Computed values

H2CrO2 (space group Cmc21)
functional: rVV10
remark: not the ground state
volume per atom: 9.3 Å3/atom

LiBGeO4(100) surface (space group I-4), t_film = 4.5 Å
functional: DFT (PBEsol)
mean distance to the closest neighbouring atom: 1.570 Å
film thickness (nucleus to nucleus): 4.170 Å
minimum interatomic distance: 1.337 Å

AgGaBr4 (space group C2/m), 2D sheet, 2-layer
functional: PBE+D3(BJ)
cleavage energy: 0.24 J m-2

MoPb2 (space group P6222), (0001) surface, 12.6 Å film
functional: DFT (PBEsol)
remark: doubtful: the cell's symmetry or starting geometry may have kept it from a lower structure
mean distance to the closest neighbouring atom: 2.851 Å
film thickness (nucleus to nucleus): 10.52 Å
minimum interatomic distance: 2.701 Å

In5AlAs6 (space group P3m1), Pb(In) (site 1 of 5), sublattice concentration 1/15
functional: DFT (r2SCAN)
remark: doubtful
net spin magnetic moment per cell: 0.274 Bohr magnetons
maximum local spin moment: 0.027 Bohr magnetons

β-NiAs2
functional: DFT (PBE)
density of states within about 0.2 eV of the Fermi energy: 0.406 states/eV per atom

Sr2AuC, (001) film, about 10 Å thick, with As for the outermost Au
functional: DFT (PBE)
E_vac − EF: 2.71 eV

ordered Sn0.5Ge0.25Si0.25O2(010) surface (space group Cmm2), t_film = 9.6 Å
functional: RPBE
surface energy per unit area: 0.76 J m-2

wurtzite ZnS(10-10) surface (space group P63mc), t_film = 10.0 Å
functional: DFT (PBE)
mean distance to the closest neighbouring atom: 2.297 Å
film thickness (nucleus to nucleus): 8.113 Å
minimum interatomic distance: 2.225 Å

zinc-blende ZnSe (space group F-43m)
functional: DFT (PBEsol)
CBM effective mass: 0.09 mₑ
lab value: electron mass = 0.17 m_e (zincblende, 300 K, density-of-states)

MnP-type NiSi(110) surface (space group Pnma), t_film = 5.6 Å
functional: r2SCAN+rVV10
surface energy per unit area: 2.35 J m-2

Ti3SnO8 (space group R-3)
functional: hybrid DFT (HSE06)
calculated bandgap energy: 3.13 eV

PtPdSi2 (space group Pmc21)
functional: PET-OMAD-S (machine-learned potential)
volume per atom: 14.7 Å3/atom

AlCl3 (space group C2/m)
functional: PBE+D3(BJ)
relative permittivity εr (electronic contribution, averaged over directions): 3.114
n_avg (long-wavelength limit, mean over directions): 1.765
lab value: refractive index = 1.56 (at 589 nm)

AlTaN2O (space group Cc)
functional: PBE0
calculated largest gap near EF: 5.014 eV
calculated HOMO-LUMO gap: 5.014 eV

gamma-Fe(001) surface, t_film = 7.0 Å
functional: revPBE
remark: not the ground state
density of states at the Fermi level: 1.242 states/eV per atom
spin polarization around the Fermi energy: -56.11 %
maximum local spin moment: 2.747 Bohr magnetons